DFT results

Within PBEsol, orthorhombic PdCoNi4 (Pmmm, no. 47) is found to have a theoretical band gap of 0.0 eV.

MnV5B8 (C2) (-1.5% biaxial strain in the (100) plane) was studied in r2SCAN, where its theoretical band gap equals 0.0 eV.

tetragonal Pt4NiCu5 (P4/mmm, no. 123) (+1% equibiaxial strain in (001)) was studied in r2SCAN, where its theoretical band gap equals 0.0 eV.

tetragonal C4H12Cl2CoN20 (P4nc, no. 104) (at 4 gigapascals) was studied in DD-RSH-CAM, where its theoretical band gap equals 6.4 eV.

Within HSE06+D3(BJ), monoclinic Au2ClF3 (C2, no. 5) is found to have a theoretical band gap of 0.3 eV.

Within PBEsol0, HP1-SiS2 (P21/c) (-1.2% uniaxial strain along [001]) is found to have a theoretical band gap of 4.9 eV.

PbSiGe2 (Amm2) was studied in LDA, where its theoretical band gap equals 0.0 eV.

Within PBEsol, monoclinic Sc5In2N7 (C2/m, no. 12) (ordered C2/m structure with 48% unlike-atom pairs) is found to have a theoretical band gap of 0.9 eV.

Within PBE0@PBE, trigonal boron selenide (P3_121, no. 152) is found to have a theoretical band gap of 3.2 eV.

Within r²SCAN+SOC, hexagonal Co4NiCu (P-6, no. 174) is found to have a theoretical band gap of 0.0 eV.

Mn2RuGa (P4/mmm) (at 8 GPa) was studied in TM, where its theoretical band gap equals 0.0 eV.

Within OFR2, hexagonal LaCuPb (P6_3mc, no. 186) (at the lattice parameters of DyCuPb) is found to have a theoretical band gap of 0.0 eV.